Mn₃GaN [Pm3̄m, No. 221] / DFT-r2SCAN / Re ε_r at 633 nm wavelength: 1.5 / ε″(633 nm): 14
ErAu₃ [Pmmn, No. 59] / DFT-r2SCAN / ⟨q_Bader⟩(Er): 1.78 e / ⟨q_Bader⟩(Au): -0.59 e